DFT results

C20H20S2 (P-1, #2), at p = 2 GPa; rVV10 (remark: doubtful); effective mass of electrons 2.12 m0
cubic SnWO4; optB86b-vdW; effective mass of electrons 4.17 m0
FeCaSrN2 (C2/m, #12), -2.25% axial strain in the [100] direction; DFT-PBEsol (remark: doubtful); effective mass of electrons 3.94 m0
ScGaO3 (R3m, #160); DFT-r2SCAN; effective mass of electrons 0.30 m0
ZnPb4S5 (I4, #79); DFT-HSE06; effective mass of electrons 0.27 m0
SnTiBa2O6 (P4/mmm, #123), shear strain of +1.8% between the [001] and [110] directions; DFT-PBEsol; effective mass of electrons 0.39 m0
Sn2LaCsO6 (P4/mmm, #123); DFT-PBEsol; effective mass of electrons 0.18 m0
ScYO3 (Pmn21, #31); DFT-PBEsol; effective mass of electrons 0.69 m0
IrSbP (P21/c, #14), +0.8% equibiaxial strain in (001); DFT-r2SCAN (remark: doubtful); effective mass of electrons 0.45 m0
VMgO3 (Cmcm, #63), -1% equibiaxial strain in (010); DFT-r2SCAN; effective mass of electrons 2.35 m0
AgRaSH (P4/nmm, #129); DFT-r2SCAN; effective mass of electrons 0.27 m0
orthorhombic MgSiN2, at p = 6 GPa; AK13; effective mass of electrons 0.41 m0
HfLi4S4 (I-42m, #121); TASK; effective mass of electrons 0.91 m0
HgPb5S4Se2 (P-6m2, #187); DFT-r2SCAN (remark: doubtful: the gap is so narrow that the bands may be inverted); effective mass of electrons 0.34 m0
LiSeAsS (Cm, #8); SCAN (remark: doubtful); effective mass of electrons 0.12 m0
CaOF (C2/m, #12); DFT-HSE06; effective mass of electrons 0.97 m0
ZrAu3NaSe2S2 (Cmm2, #35); r²SCAN+SOC; effective mass of electrons 0.12 m0
InAsS (C2/m); HSE06+D3(BJ); effective mass of electrons 0.20 m0
ZrSe2O6 (P-3m1), -3% biaxial strain in the (0001) plane; HSE06+D3 (remark: doubtful: it relaxed to a cell whose proportions differ from the given one's by over 8%); effective mass of electrons 0.76 m0
C7BrF4N (Pna21), at 2 GPa; r²SCAN+D3(BJ)+SOC; effective mass of electrons 2.90 m0
ordered BaSe0.8Te0.2 (I4/m, #87); DFT-PBEsol (remark: doubtful); effective mass of electrons 0.38 m0
hexagonal diamond Si, shear strain of +2.25% between the [0001] and [1-100] directions; mBJ (remark: doubtful); effective mass of electrons 0.30 m0; vs measured: unstrained Si (phase not stated): electron mass 0.19 m_e (smallest effective mass)
In2HfF8 (C2/m, #12); MGGAC (remark: doubtful); effective mass of electrons 0.94 m0
Zn2Pb2SeTe3 (P-4m2, #115); HSEsol; effective mass of electrons 0.84 m0
MnCa5Se6 (C2/m, #12); DFT-r2SCAN (remark: doubtful); effective mass of electrons 0.46 m0
AuKCl4 (P21/c, #14), +1.6% axial strain in the [010] direction; DFT-r2SCAN; effective mass of electrons 0.95 m0
TaLi2O3 (C2/m, #12), ordered, space group C2/m; DFT-r2SCAN; effective mass of electrons 1.65 m0
Sn3SiS4Se4 (P2/m, #10), -0.75% equibiaxial strain in (100); HLE17; effective mass of electrons 0.47 m0
NbCs2O3F (I4mm, #107), keeping the Rb2NbO3F lattice; LAK (remark: doubtful); effective mass of electrons 0.49 m0
Al3Ga3InAs7 (R3m, #160), -0.75% equibiaxial strain in (0001); DFT-PBEsol; effective mass of electrons 0.05 m0
C28H12F4N4O2S2 (P-1, #2), at p = 3 GPa; rVV10 (remark: doubtful: the cell isn't fully relaxed); effective mass of electrons 1.35 m0
cubic double perovskite NbAlSr2O6, uniaxial strain ∥ [111]: +3.6%, transverse dimensions constant; DFT-PBEsol; effective mass of electrons 0.88 m0